DFT-LDA gives AlNi2Ti in Fm-3m a ΔH_f of -0.67 eV per atom. optPBE-vdW gives HgPb5Se6 in C2/m a ΔH_f of -0.49 eV per atom. r²SCAN+rVV10 gives InAl3PSb3 in Pmm2 (remark: doubtful: it includes the strain energy of another functional's geometry) a ΔH_f of -0.27 eV per atom. MACE-MPA-0 (machine-learned potential) gives NNi2PtZn in P4/mmm a ΔH_f of -0.01 eV per atom. DFT-LDA gives ordered Sr0.5Ca0.5N6 in F222 (remark: doubtful: it includes the strain energy of another functional's geometry) a ΔH_f of -0.45 eV per atom. r²SCAN+rVV10 predicts that CrNi3Zn2 in P4/mmm has a ΔH_f of -0.08 eV per atom. GGA-PBEsol predicts that PdTi5 in Cmmm has a ΔH_f of -0.20 eV per atom. GGA-PBEsol gives Al2As4In5P3 in R3m a ΔH_f of -0.26 eV per atom. r²SCAN+rVV10 gives Cl5Cs2KOZr in I4mm a ΔH_f of -2.47 eV per atom. rVV10 predicts that CdHg2STe2 in Cm (remark: doubtful: it includes the strain energy of another functional's geometry) has a ΔH_f of -0.19 eV per atom. DFT-LDA gives Cd2HgZnSe4 in R3m a ΔH_f of -0.44 eV per atom. DFT-LDA gives ordered TiPtAuIn0.5Al0.5 in P-4m2 (remark: doubtful: it includes the strain energy of another functional's geometry) a ΔH_f of -0.63 eV per atom.